According to PBEsol, orthorhombic Y2SSe2 [Immm] has an electron effective mass m* of 0.39 mₑ.

At the r2SCAN level, tetragonal HgCd2S2Te [I-4m2] shows an electron effective mass m* of 0.07 mₑ.

At the PBEsol level, trigonal ordered Mg0.75Cd0.25O [P3m1] shows an electron effective mass m* of 0.32 mₑ.

At the EV93 level, orthorhombic RbH2I [Pmmn] shows an electron effective mass m* of 0.80 mₑ.

According to WC, trigonal ScLaCN2O2 [P3m1] (remark: doubtful) has an electron effective mass m* of 1.60 mₑ.

At the LDA level, monoclinic scandium tin oxide (Sc4SnO8) [C2/m] shows an electron effective mass m* of 1.37 mₑ.

According to PBEsol+U, trigonal magnesium beryllium zinc telluride (MgBeZn2Te4) [P3m1] has an electron effective mass m* of 0.14 mₑ.

According to PBEsol, monoclinic sodium indium gallium iodide (NaIn2GaI4) [P2/m] has an electron effective mass m* of 0.25 mₑ.

According to HSE06, tetragonal HgAg2SiS4 [I-42m] has an electron effective mass m* of 0.21 mₑ.

According to HSE06, rhombohedral Zn3Mg2S3Te2 [R3m] has an electron effective mass m* of 0.21 mₑ.

At the optB86b-vdW level, orthorhombic magnesium mercury telluride (MgHg2Te3) [Cmc21] (remark: doubtful: the gap is so narrow that the bands may be inverted) shows an electron effective mass m* of 0.03 mₑ.

At the PBEsol level, KLi3O2 [Pn-3m] shows an electron effective mass m* of 0.50 mₑ.

According to r2SCAN, cubic potassium tantalum bismuth oxide (K2TaBiO6) [Fm-3m] has an electron effective mass m* of 0.27 mₑ.

At the PBEsol level, Ag6As2O6SeS [R3] shows an electron effective mass m* of 0.21 mₑ.

According to PBEsol+D3(BJ), rhombohedral strontium zinc oxide (SrZnO2) [R-3m] has an electron effective mass m* of 0.26 mₑ.

At the PBEsol level, trigonal PdKO6Br [P312] (remark: doubtful) shows an electron effective mass m* of 2.40 mₑ.

According to PBEsol+D3(BJ), monoclinic ordered BBr0.5I2.5 [Pm] has an electron effective mass m* of 1.19 mₑ.

At the PBEsol level, CsLi2BiBr6 [R-3] shows an electron effective mass m* of 0.70 mₑ.

According to PBEsol, monoclinic HgAg2SiOTe3 [Cm] (remark: doubtful: the gap is so narrow that the bands may be inverted) has an electron effective mass m* of 0.11 mₑ.

At the mTASK level, tetragonal CuAgBa2Te2F2 [P-4m2] shows an electron effective mass m* of 0.34 mₑ.

At the TASK level, Be2SnSiAs4 [I-4] shows an electron effective mass m* of 0.28 mₑ.

At the N12-SX level, Pb2AlNbO6 [Fm-3m] shows an electron effective mass m* of 0.59 mₑ.

At the r2SCAN-L level, orthorhombic CdBe2Se2Te [Cmc21] shows an electron effective mass m* of 0.39 mₑ.

According to vdW-DF3-opt1, monoclinic TlSrClBr2 [P21/m] has an electron effective mass m* of 0.75 mₑ.

At the r2SCAN level, Li12SbAs3 [Pm-3m] shows an electron effective mass m* of 0.38 mₑ.

According to r2SCAN+rVV10, cubic Li-Hf-Pt-Ga compound LiHfPtGa [F-43m] has an electron effective mass m* of 1.75 mₑ.

At the r2SCAN+rVV10 level, cubic Lu2Si2O7 [Fd-3m] shows an electron effective mass m* of 1.21 mₑ.

At the BLYP level, monoclinic ordered PbSe0.8Te0.2 [C2/m] (remark: doubtful) shows an electron effective mass m* of 0.15 mₑ.

According to PBEsol, rhombohedral gallium aluminum indium nitride (Ga2AlIn2N5) [R3m] has an electron effective mass m* of 0.09 mₑ.

At the r2SCAN+rVV10+SOC level, trigonal scandium gallium aluminum arsenide (ScGa4AlAs6) [P3m1] (remark: doubtful) shows an electron effective mass m* of 0.98 mₑ.

At the r2SCAN+D3(BJ) level, In3GaSb4Se4 [Cm] shows an electron effective mass m* of 0.30 mₑ.

According to PBEsol, triclinic CaC2N2SeS [P-1] (remark: doubtful: it relaxed to a cell whose proportions differ from the given one's by over 8%) has an electron effective mass m* of 1.20 mₑ.